[PBEsol on r2SCAN+rVV10 geometries] wurtzite Al0.67Sc0.33N(0001) film sandwiched between Ti-terminated TiN(111) electrodes under short-circuit conditions, 8 cation planes thick, ordered alloy with zigzag chains of the rarer cation, rock-salt TiN strained to fit the film, abrupt single-domain model, with Pt in place of the metal of the electrode's first plane at its top interface (remark: not checked against measurements; the electrode is strained by up to 5.6%; an electrode reconstructed; such voltages were far off in lab checks, mostly with the wrong sign): top-minus-bottom electron barrier asymmetry at D = 0, expressed as a voltage = 0.71 V
[PBEsol on r2SCAN+rVV10 geometries] short-circuited Mo(110)/Hf0.5Zr0.5O2(001)/Mo(110) capacitor with a polar Pca2_1 film, 8 cation planes thick, ordered alloy, bcc Mo strained to fit the film, abrupt single-domain model, polarization counted from cubic fluorite, with Nb in place of all the outermost cations and 1/2 O added for each outermost cation at its top interface (remark: not checked against measurements; such voltages were far off in lab checks, mostly with the wrong sign): top-minus-bottom electron barrier asymmetry at D = 0, expressed as a voltage = 0.38 V